| Formula | Space group | Theory | Bulk modulus [GPa] |
|---|---|---|---|
| BaPtZn | P-6m2 | MACE-MPA-0 (machine-learned potential) | 49 |
| AlCaOY2 | P4/mmm | HSE06 | 77 |
| Sc2Zr6SO | Fm-3m | MACE-MPA-0 (machine-learned potential) | 107 |
| AlInSe3 | Cc | PET-OMat-S (machine-learned potential) | 22 |
| AsGe2Sb3Zn2 | C2 | PBEsol | 55 |
| Mo2SSeTe2 | Cm | PET-MAD-S 1.6+D3(BJ) (machine-learned potential) | 34 |
| N6Zn | C2 | PET-OMat-S (machine-learned potential) | 16 |
| LaTiAlGe2 | I-4m2 | PBEsol | 93 |